When InGaP2 [P3m1] is calculated with HSE06@PBE, the calculated lowest direct band-gap energy E_dir is 1.403 eV. Experiment gives Ga0.5In0.5P (alloy, F-43m) a band gap of 1.9 eV (298 K, direct, random alloy (disordered Ga/In)).
We ran PBE0@PBE on GeSi2N4 [P21/m, #11] and found that its calculated lowest direct band-gap energy E_dir is 5.992 eV.
When SrSnN2 [P4/nmm, #129] is calculated with HSE03, the calculated lowest direct band-gap energy E_dir is 1.666 eV.
When a (0001)-oriented film of magnesium titanate (thickness ~9 Å, Sn replacing the outermost Ti atoms) is calculated with HSE06, the calculated lowest direct band-gap energy E_dir is 3.591 eV.